[HSE06 ΔSCF on r2SCAN+rVV10 geometries] AlN(101̄0) with coadsorbed OH and H, one on each first-layer Al and N atom, respectively, Cl atom (bonded to Si; one of 4 alike) of intact adsorbed SiCl4, surface coverage 1.08 nm⁻² (remark: its lab check passed, but had no case like this; the surface is metastable, as it has a lower form; at best metastable, as a reacted form is lower): core-level Cl 2p3/2 binding energy (from the vacuum level of the adsorbate-free surface, calibrated to one measured line) = 203.15 eV
[HSE06 ΔSCF] amorphous InGaZnO₄ capped with amorphous SiO₂ (model no. 2), added Cl atom (bonded to 2 Zn at 2.22 to 2.33 Å and 1 In at 2.61 Å; 0.7 Å into the amorphous InGaZnO4 from the interface) at an O vacancy with added 2 Cl (charge 0; 1.9 Å into the amorphous InGaZnO4 from the interface) in a stack (remark: atoms' shifts narrowly missed their lab check; one small model of the interface; includes a wider rearrangement of the stack): core-level Cl 2p3/2 binding energy (from the valence band maximum of amorphous InGaZnO4, calibrated to one measured line) = 197.58 eV
[r2SCAN ΔSCF on r2SCAN+rVV10 geometries] adsorbate-free Mo(110), Cl atom (bonded to 3 Mo of the surface) of reacted SiH3Cl (split into SiH2 (on Mo), H (on Mo) and Cl (on Mo)), surface coverage 0.89 nm⁻² (remark: its lab check passed, but had no case like this; other products may be lower): core-level Cl 2p3/2 binding energy (from the Fermi level, calibrated to one measured line) = 199.36 eV
[HSE06 ΔSCF on r2SCAN+rVV10 geometries] amorphous HfO₂ with a surface fluorine density of 6.7 nm⁻², Cl atom (bonded to Ti, and to Hf of the surface) of intact adsorbed TiCl4, surface coverage 0.84 nm⁻² (remark: its lab check passed, but had no case like this; one small patch, and a learned potential made the glass; the surface is metastable, as it has a lower form; a bond of the surface opens): core-level Cl 2p3/2 binding energy (from the vacuum level of the adsorbate-free surface, calibrated to one measured line) = 204.35 eV
[r2SCAN ΔSCF on r2SCAN+rVV10 geometries] hydroxylated monoclinic ZrO₂ (1̄11) facet with 4.5 μ-OH groups per nm², Cl atom (in ClH2Si; bonded to Si, and to Zr of the surface) of the adsorbed product of the step O-H* + SiH2Cl2 → O-SiH2Cl* + HCl, surface coverage 0.75 nm⁻² (remark: its lab check passed, but had no case like this; the product may have lower forms): core-level Cl 2p3/2 binding energy (from the vacuum level of the adsorbate-free surface, calibrated to one measured line) = 203.37 eV
[RPBE ΔSCF on r2SCAN+rVV10 geometries] bare TiN(100), Cl atom (bonded to Si, and to Ti of the surface; Cl-Si 2.35 Å, Cl-surface Ti 2.52 Å; one of 2 alike) of intact adsorbed SiMeCl3, coverage 0.86 per nm² (remark: its lab check passed, but had no case like this; at best metastable, as a reacted form is lower): core-level Cl 2p3/2 binding energy (from the Fermi level, calibrated to one measured line) = 199.49 eV
[RPBE ΔSCF on r2SCAN+rVV10 geometries] adsorbate-free Cu(110), Cl atom (in Cl4Mo; bonded to Mo, and to 2 Cu of the surface; one of 2 alike) of the adsorbed product of the step MoCl5 → MoCl4* + Cl*, surface coverage 0.93 nm⁻² (remark: its lab check passed, but had no case like this; the product may have lower forms): core-level Cl 2p3/2 binding energy (from the Fermi level, calibrated to one measured line) = 198.87 eV
[RPBE ΔSCF on r2SCAN+rVV10 geometries] adsorbate-free W(110), Cl atom (in BCl2; bonded to B, and to W of the surface) of the adsorbed product of the step BCl3 → BCl2* + Cl*, surface coverage 0.88 nm⁻² (remark: its lab check passed, but had no case like this; the product may have lower forms): core-level Cl 2p3/2 binding energy (from the Fermi level, calibrated to one measured line) = 199.24 eV